Calculated properties

Q: What does HSE06 give for the (001) facet of rock salt calcium sulfide (Fm-3m) (thickness t = 14.1 Å)?
A: The electron affinity (EA) is 1.98 eV.

Task: estimate the PBEsol result for the (100) facet of tetragonal Li2CaSiO4 (lithium calcium silicate) (I-42m) (thickness t = 5.0 Å).
Answer: electron affinity (EA) 3.09 eV

Q: What does HSE06@PBE give for an ultrathin sheet of trigonal HfSSe (P3m1) (3 ML) (remark: doubtful: the k-mesh, or the interpolation on it, may be too coarse)?
A: The electron affinity (EA) is 4.72 eV.

Q: What does HSE06 give for neutral antisite Se on the Te sublattice (Se_Te) (next to 2 Bi and 1 Sc) in a sheet of BiScSeTe2 (calculated in a cell of 20 atoms) (remark: doubtful)?
A: The electron affinity (EA) is 4.43 eV.

Q: What does PBEsol give for the (110) facet of GaSb (gallium antimonide) (thickness t = 8.6 Å)?
A: The electron affinity (EA) is 4.05 eV.
In the lab, it shows an electron affinity of 4.06 eV (single crystal, (110) face, photoelectric threshold minus gap).

Q: What does r²SCAN+D3(BJ)-ATM give for an ultrathin sheet of orthorhombic Sb2Se3 (antimony selenide) (Pnma) (1-layer)?
A: The electron affinity (EA) is 4.28 eV.
Experiment gives Sb2Se3 (Pnma) an electron affinity of 4.15 eV.

Q: What does PBEsol+D3(BJ) give for a (110) film of HgTe (about 7 Å thick, with S for the outermost Te)?
A: The electron affinity (EA) is 5.27 eV.

Task: estimate the LAK result for an ultrathin sheet of SnPt2S2Te4.
Answer: electron affinity (EA) 4.19 eV

Q: What does revPBE give for the (001) facet of cubic zirconium oxysulfide (thickness t = 11.4 Å)?
A: The electron affinity (EA) is 2.62 eV.

Task: estimate the HSE06@PBE result for the (100) surface of Ga2AlAsSb2 (Imm2) (8.6 Å film).
Answer: electron affinity (EA) 3.89 eV

Q: What does HSEsol give for the (010) facet of orthorhombic Al3As2Sb (Imm2) (thickness t = 18.6 Å)?
A: The electron affinity (EA) is 4.24 eV.

Q: What does HSE06@PBE give for the (001) facet of orthorhombic BiSeCl (bismuth selenochloride) (Pnma) (thickness t = 15.6 Å)?
A: The electron affinity (EA) is 4.17 eV.

Task: estimate the LDA result for the (0001) facet of β-silicon nitride (thickness t = 7.3 Å).
Answer: electron affinity (EA) 4.20 eV
In the lab, Si3N4 (amorphous) shows an electron affinity of 2.1 eV.

Q: What does HSE06@PBE give for the (100) facet of orthorhombic SiGe (Imm2) (hydrogen-terminated film, 7.9 Å thick)?
A: The electron affinity (EA) is 3.09 eV.

Task: estimate the optB86b-vdW result for the (100) surface of Pb5Se4Te (C2/m) (12.6 Å film).
Answer: electron affinity (EA) 4.09 eV

Task: estimate the PBEsol result for the (010) facet of monoclinic TiSiN2O (Cc) (thickness t = 5.8 Å).
Answer: electron affinity (EA) 3.33 eV

Task: estimate the r²SCAN result for the (010) facet of orthorhombic Ga2AlAs3 (Imm2) (thickness t = 6.0 Å).
Answer: electron affinity (EA) 4.94 eV

Q: What does rVV10 give for the (100) surface of LaCuOSe (P4/nmm) (4.1 Å film)?
A: The electron affinity (EA) is 3.22 eV.

Task: estimate the r²SCAN result for the (11-20) facet of trigonal Zn4S3Se (P3m1) (thickness t = 5.7 Å).
Answer: electron affinity (EA) 3.23 eV

Q: What does PBEsol give for the (001) facet of monoclinic SnGeSi (C2/m) (hydrogen-terminated film, 5.3 Å thick)?
A: The electron affinity (EA) is 3.64 eV.

Task: estimate the PBE result for the (110) facet of chalcopyrite lithium gallium telluride (thickness t = 9.1 Å).
Answer: electron affinity (EA) 3.78 eV

Task: estimate the PBE+D4 result for the (11-20) facet of trigonal HgCdSe2 (P3m1) (thickness t = 6.6 Å).
Answer: electron affinity (EA) 4.21 eV

Task: estimate the HSE06@PBE result for the (001) facet of stishovite (silica) (thickness t = 5.4 Å).
Answer: electron affinity (EA) 3.19 eV
In experiments on SiO2 (amorphous), the electron affinity is 0.9 eV (300 K, approximate).

Q: What does PBEsol give for the (110) facet of tetragonal Sc3InAlN5 (I4mm) (thickness t = 4.5 Å)?
A: The electron affinity (EA) is 3.13 eV.